Calculated properties

BiAgK₂ [Cmcm], [100] axis strained uniaxially by -0.75% by GLLB-SC => harmonic mean of the directional hole effective masses 1.685 m_0
NiPdPtFe [Pmmm], -4.5% biaxial strain parallel to (010) by DFT (PBE) => mean density of states in a window of roughly ±0.2 eV centred on EF 0.864 states/eV per atom, average Fermi velocity 3.149 10⁵ m/s, degree of spin polarisation around EF -53.06 %, largest local magnetic moment (spin contribution) 3.086 μ_B
SnSe, sheet, +1.2% biaxial strain in its plane by DFT (PBE) => lowest zone-center optical phonon frequency (negative if imaginary) 47.41 cm⁻¹
ordered Si₀.₅Ge₀.₅ [P6̄m2], -1.5% biaxial strain parallel to (101̄0) by DFT (LDA) => lowest zone-center optical phonon frequency (negative if imaginary) 65.25 cm⁻¹
WRuSi [F-43m] by r2SCAN+rVV10 => formation energy per atom -0.2 eV atom⁻¹
WTaSe₃Te [P3m1] by r2SCAN+rVV10 => computed band gap Eg 0.0 eV
NbScO₄ [Cmmm], [100] axis strained uniaxially by +1.5% by MACE-MPA-0 (machine-learned potential) => lowest zone-center optical phonon frequency (negative if imaginary) -128.7 cm⁻¹
MgHg2SnO5 [P3m1] by PBE+D3(BJ) => formation energy per atom -1.0 eV atom⁻¹
ZrO₂ [P4₂/nmc], under an applied pressure of 8 GPa by PBE+SOC => computed band gap Eg 4.1 eV [measured: ZrO2 (tetragonal, P42/nmc) at ambient pressure: band gap 5.78 eV (direct)]
ordered InP₀.₂₅As₀.₇₅ [Amm2] by r2SCAN+rVV10 => formation energy per atom -0.4 eV atom⁻¹
zincblende ZnS [F4̄3m], [111] axis strained uniaxially by +1% by PW91 => computed direct band gap 2.111 eV [measured: unstrained ZnS (cubic, F-43m): band gap 3.68 eV (298 K)]
ScLiF₄ [R3̄m], in the LiGaF₄ lattice by DFT (PBE) (remark: doubtful) => electron effective mass 7.09 m_0